{"formula": "CsKH6SnO6", "sg": "R3", "case": "+3% biaxial strain in the (0001) plane", "xc": "MACE-MPA-0 (machine-learned potential)", "volume [Å³/atom]": 13}